First-principles data

Pd10TaHf in C2/m, No. 12
functional: r2SCAN
mean distance from Ta to its 12 nearest neighbours: 2.761 Å
mean distance from Hf to its 12 nearest neighbours: 2.782 Å